Calculated properties

* hexagonal Li3Lu3ZnAg2 (P-6): vdW-DF-cx (remark: doubtful: it includes the strain energy of another functional's geometry) mixing energy relative to LiLuZn and LiLuAg in the P-62m structure 1.882 meV per atom